Crystal  Case  Theory  Remark  Stable charge state at the a-Si<sub>3</sub>N<sub>4</sub> VBM [e]  Defect charge state with the Fermi level at the conduction band edge of amorphous Si<sub>3</sub>N<sub>4</sub> [e]
interstitial O near the interface of SiO2 on Si3N4  2.4 Å into the amorphous Si3N4 from interface 1, bonded to 2 Si at charge 0, bonded to 2 Si at charge -2  r2SCAN  one site in one model; shallow levels aren't counted  0.00  -2